Calculated properties

| Compound | Symmetry | System | Functional | Remark | Net magnetic moment [μB per atom] | expt. |
|---|---|---|---|---|---|---|
| NdLuO₂ | No. 166 | on the lattice of GdNdO2 | rMS-RPBEl | - | 1.00 | - |
| PtU | No. 63 | - | TM | doubtful: a label or description may not fit the structure that was computed | 0.54 | saturation moment per atom = 0.113 μB (CrB type) |
| NbWCo9Cu | R3m | - | LDA | - | 0.67 | - |
| VInCsCl₆ | No. 149 | spins up-up-down-down | LDA | - | 0.00 | - |
| InCo₂Fe | No. 123 | - | LDA (VWN) | - | 1.25 | - |
| Ni₅Pd₂Fe | No. 139 | at 1.5 GPa | PBEsol | - | 0.79 | - |
| Ni₉Ir₂Cr | No. 123 | - | HSE06 | - | 1.21 | - |
| MgVO3 | Cmcm | -3% biaxial strain in the (010) plane, other dimensions held | rSCAN | - | 0.20 | - |
| Ce2Cu2O2TeS | Imma | - | SOGGA | - | 0.25 | - |
| Mn₈TaZr₃ | No. 160 | spins ferromagnetic | SOGGA | - | 0.47 | - |
| NiPt | No. 166 | spins ferromagnetic | PBEsol | - | 0.48 | NiPt (disordered, Fm-3m): saturation moment per atom = 0.25 μB (disordered, vibrating sample magnetometer) |
| CoRu₂Sc | No. 123 | - | PBEsol | - | 0.13 | - |
| RbCrI3 | C2/m | spins ferromagnetic | WC | - | 0.80 | - |
| CuIrCoTi | No. 93 | - | r2SCAN+rVV10 | - | 0.28 | - |
| Sc₂Pr₂PbO₇ | No. 139 | at 6 GPa | PBEsol | - | 0.33 | - |
| MnRuBr6 | C2/m | - | r2SCAN+rVV10 | - | 0.85 | - |